First-principles data

Compound; Space group; Theory; Calculated band gap [eV]; observed
B2 CuSc; Pm-3m; PBE; 0.00; band gap 0 eV (CsCl type, a metal, no gap)
Au2SiP2; Cmcm; r2SCAN+SOC; 0.00; -
Ba2SrZr3O9; P-3m1; r2SCAN; 3.68; -
CaZn2P2; P-3m1; HSE06@PBE; 1.58; -